DFT results

Compound; System; Method; Remark; O K-edge absorption onset at a cross section of 0.25 Mb [eV]; O K-edge absorption centroid position in the 528–548 eV window [eV]; X-ray absorption peak energy Ep (O K edge, 1st of 2 peaks) [eV]; hν at the 2nd of 2 O K-edge absorption maxima [eV]
low-density a-InGaZnO4 (ρ = 5.53 g/cm³); O atom (neighbours Ga at 1.84 Å (which has 4 O), Zn at 1.89 Å (4 O), Zn at 1.96 Å (4 O)), quenched, defect-free, sample ID 1, 1 eV broadening applied, energy calibrant: measured ZnO peak; LAK with a full core hole on r²SCAN geometries; "such values missed their lab check; a learned potential made the glass"; 532.21; 538.80; 534.0; 537.4